At the r2SCAN meta-GGA level, NbZn2Ga intermetallic (No. 123) shows a shear modulus μ of 89 GPa and a Young's modulus E of 221 GPa.